{"compound": "Ni3Al4", "space_group": "#12", "system": "uniaxially strained by +0.5% along [001]", "method": "LDA", "DOS near EF (about ±0.2 eV) [states/eV per atom]": 0.474}
{"compound": "PtPb4", "space_group": "#125", "method": "SCAN", "DOS near EF (about ±0.2 eV) [states/eV per atom]": 0.454}
{"compound": "CuRu3Al2", "space_group": "#164", "method": "LDA", "DOS near EF (about ±0.2 eV) [states/eV per atom]": 1.125}
{"compound": "NiPd", "space_group": "#166", "method": "PBE", "DOS near EF (about ±0.2 eV) [states/eV per atom]": 1.560, "mean carrier speed at the Fermi energy [10⁵ m/s]": 2.596, "near-EF spin polarization [%]": -68.12, "maximum local spin moment [μB]": 0.799, "Drude ħω_p (rms average over x, y and z) [eV]": 6.004, "intraband plasma energy for polarisation parallel to the basal plane [eV]": 6.185}
{"compound": "TaC", "space_group": "#194", "method": "LAK", "DOS near EF (about ±0.2 eV) [states/eV per atom]": 0.401, "mean carrier speed at the Fermi energy [10⁵ m/s]": 6.623}
{"compound": "VSe", "space_group": "#194", "system": "using the NiSe cell parameters", "method": "PBE", "remark": "doubtful", "DOS near EF (about ±0.2 eV) [states/eV per atom]": 1.019, "intraband plasma energy for polarisation parallel to the basal plane [eV]": 3.601, "in-plane ρλ product [10⁻¹⁶ Ω m²]": 13.57}
{"compound": "NbV2Si6", "space_group": "C2/m", "method": "PBE", "DOS near EF (about ±0.2 eV) [states/eV per atom]": 0.391}
{"compound": "rock-salt YS", "space_group": "#225", "method": "optB88-vdW", "DOS near EF (about ±0.2 eV) [states/eV per atom]": 0.454, "mean carrier speed at the Fermi energy [10⁵ m/s]": 8.816}
{"compound": "TbNi4Si", "space_group": "#65", "system": "(001)-plane biaxial strain: -0.5%", "method": "PBE", "DOS near EF (about ±0.2 eV) [states/eV per atom]": 1.399, "near-EF spin polarization [%]": -56.74, "maximum local spin moment [μB]": 5.801, "ΔE vs. the undeformed cell [meV per atom]": 0.521, "average in-plane stress (σxx + σyy)/2 (tensile > 0) [GPa]": -1.266}
{"compound": "safflorite (CoAs2)", "space_group": "#58", "method": "PBE", "DOS near EF (about ±0.2 eV) [states/eV per atom]": 0.333}
{"compound": "MgRuP2", "space_group": "#160", "system": "using the CdRuP2 cell parameters", "method": "PBE", "remark": "doubtful: the average over energy may be far from the value at the Fermi level itself, and can even change the other way", "DOS near EF (about ±0.2 eV) [states/eV per atom]": 0.902}
{"compound": "CuSn3O4", "space_group": "P4mm", "method": "LDA", "DOS near EF (about ±0.2 eV) [states/eV per atom]": 0.221}
{"compound": "PtNiGe2", "space_group": "#26", "system": "(001)-plane biaxial strain: -2.4%", "method": "AM05+SOC", "DOS near EF (about ±0.2 eV) [states/eV per atom]": 0.286}
{"compound": "ScB3N4", "space_group": "#25", "method": "PBE+D3(BJ)", "remark": "doubtful", "DOS near EF (about ±0.2 eV) [states/eV per atom]": 0.113}
{"compound": "RuNbN2", "space_group": "#166", "method": "PBEsol", "DOS near EF (about ±0.2 eV) [states/eV per atom]": 0.411, "mean carrier speed at the Fermi energy [10⁵ m/s]": 5.695}
{"compound": "CdSnS2", "space_group": "P4mm", "method": "MS2", "remark": "doubtful", "DOS near EF (about ±0.2 eV) [states/eV per atom]": 0.094}
{"compound": "Fe5Co3Ni2", "space_group": "#65", "system": "(001)-plane biaxial strain: +1%", "method": "PBEsol", "DOS near EF (about ±0.2 eV) [states/eV per atom]": 1.066, "near-EF spin polarization [%]": -51.66, "maximum local spin moment [μB]": 2.548, "ΔE vs. the undeformed cell [meV per atom]": 0.082, "average in-plane stress (σxx + σyy)/2 (tensile > 0) [GPa]": 0.044}
{"compound": "Heusler NbRu2Al", "system": "under 3 GPa", "method": "PBEsol", "DOS near EF (about ±0.2 eV) [states/eV per atom]": 0.082, "Drude ħω_p (rms average over x, y and z) [eV]": 1.654, "orientationally averaged ρλ figure of merit [10⁻¹⁶ Ω m²]": 78.75}
{"compound": "AuSn2Sb2", "space_group": "#21", "system": "uniaxially strained by -2.25% along [100]", "method": "PBEsol+D3(BJ)", "DOS near EF (about ±0.2 eV) [states/eV per atom]": 0.474}
{"compound": "Cd2ZnN2", "space_group": "#139", "system": "uniaxially strained by +1.5% along [110]", "method": "PBEsol", "DOS near EF (about ±0.2 eV) [states/eV per atom]": 0.096, "ΔE vs. the undeformed cell [meV per atom]": 0.716, "uniaxial normal stress (compression negative) [GPa]": 1.056}
{"compound": "CaS3", "space_group": "Pmm2", "method": "PBE", "remark": "doubtful", "DOS near EF (about ±0.2 eV) [states/eV per atom]": 0.159, "mean carrier speed at the Fermi energy [10⁵ m/s]": 13.71}
{"compound": "fcc Mo", "method": "LDA", "DOS near EF (about ±0.2 eV) [states/eV per atom]": 1.158, "mean carrier speed at the Fermi energy [10⁵ m/s]": 5.837}
{"compound": "SrHg", "space_group": "Pm-3m", "method": "PBE+D3", "DOS near EF (about ±0.2 eV) [states/eV per atom]": 0.662, "mean carrier speed at the Fermi energy [10⁵ m/s]": 6.186}
{"compound": "CoNiGeSi", "space_group": "#6", "system": "uniaxially strained by -1.6% along [100]", "method": "PBEsol", "DOS near EF (about ±0.2 eV) [states/eV per atom]": 0.326, "ΔE vs. the undeformed cell [meV per atom]": 1.038, "uniaxial normal stress (compression negative) [GPa]": -1.558}
{"compound": "GdFe2Si2", "space_group": "#139", "method": "PBEsol", "DOS near EF (about ±0.2 eV) [states/eV per atom]": 0.925, "near-EF spin polarization [%]": 1.88, "maximum local spin moment [μB]": 6.810}
{"compound": "HgAgBr2", "space_group": "R3m", "method": "PBEsol", "DOS near EF (about ±0.2 eV) [states/eV per atom]": 0.631, "mean carrier speed at the Fermi energy [10⁵ m/s]": 2.536}
{"compound": "GeP2Se4", "space_group": "I-4m2", "method": "PBE", "remark": "doubtful", "DOS near EF (about ±0.2 eV) [states/eV per atom]": 0.263}
{"compound": "RuIr", "space_group": "#123", "system": "+2.25% biaxial strain in (001), no Poisson relaxation", "method": "PW91", "DOS near EF (about ±0.2 eV) [states/eV per atom]": 1.035, "mean carrier speed at the Fermi energy [10⁵ m/s]": 6.296, "ΔE vs. the undeformed cell [meV per atom]": 31.26, "average in-plane stress (σxx + σyy)/2 (tensile > 0) [GPa]": 15.13}
{"compound": "WRu2", "space_group": "#227", "system": "using the NbRu2 cell parameters", "method": "rev-vdW-DF2", "DOS near EF (about ±0.2 eV) [states/eV per atom]": 1.384}
{"compound": "TaWCN", "space_group": "#25", "system": "(001)-plane biaxial strain: +2%", "method": "PBEsol", "DOS near EF (about ±0.2 eV) [states/eV per atom]": 0.070, "ΔE vs. the undeformed cell [meV per atom]": 21.61, "average in-plane stress (σxx + σyy)/2 (tensile > 0) [GPa]": 16.18}
{"compound": "IrNiGeSi", "space_group": "#6", "method": "r2SCAN", "DOS near EF (about ±0.2 eV) [states/eV per atom]": 0.222}
{"compound": "ordered Sn0.5Ge0.5", "space_group": "#160", "system": "(0001)-plane biaxial strain: +1%", "method": "PBE", "DOS near EF (about ±0.2 eV) [states/eV per atom]": 0.148}